At the DFT-HSE06 level, Ca1 F11 Hf2 in Ibam shows a largest unsigned sphere-projected magnetic moment among fluorine sites of 0.15 Bohr magnetons. According to DFT-HSE06, O2 Te1 Y2 in P6₃/mmc has a calculated smallest direct gap of 1.50 eV, a calculated Eg (with SOC) of 1.19 eV and a calculated direct gap Eg,dir with spin-orbit coupling included of 1.19 eV. At the DFT-r2SCAN level, Ge1 Li1 O4 Pd1 in Imma shows an energy above the convex hull of 43 meV atom⁻¹, an E_coh per atom of 4.44 eV/atom and a mass density of 5.53 g/cm^3. According to DFT-r2SCAN, P3 Tc1 in Pnma has a Vzz at the Tc nucleus of 17.1 ×10²¹ V/m², a η of the EFG at Tc of 0.55, a modulus of the technetium nuclear quadrupole coupling e²Qq/h of 53.4 MHz and a highest zero-field quadrupole resonance frequency of the Tc nuclei of 8.67 MHz.